First-principles data

* Mg4 O5 V1 in C2/m, temperature: 300: Boltzmann equation in r²SCAN+U (remark: without scattering by spins) lattice thermal conductivity in its worst direction at 300 K by the Boltzmann equation in r2SCAN+U 21.42 W/(m K)
* vanadyl molybdate in P4/n: Boltzmann equation in r²SCAN+U+rVV10 (remark: without scattering by spins) lattice thermal conductivity in its worst direction at 300 K by the Boltzmann equation in r2SCAN+U 2.93 W/(m K), ratio of the best direction's lattice thermal conductivity to the worst's at 300 K by the Boltzmann equation in r2SCAN+U 2.44, mean lattice thermal conductivity at 300 K by the Boltzmann equation in r2SCAN+U 5.73 W/(m K), mean lattice thermal conductivity in r2SCAN+U with dispersion forces at 300 K in grains of 50 nm 3.5 W/(m K)
* double perovskite Dy2NiMnO6: Boltzmann equation in r²SCAN+U (remark: without scattering by spins) lattice thermal conductivity in its worst direction at 300 K by the Boltzmann equation in r2SCAN+U 6.96 W/(m K), mean lattice thermal conductivity at 300 K by the Boltzmann equation in r2SCAN+U 7.32 W/(m K)
* H1 Li1 O8 P2 V1 in Pc: Boltzmann equation in r²SCAN+U (remark: without scattering by spins) lattice thermal conductivity in its worst direction at 300 K by the Boltzmann equation in r2SCAN+U 3.62 W/(m K), mean lattice thermal conductivity in r2SCAN+U at 300 K 4.29 W/(m K)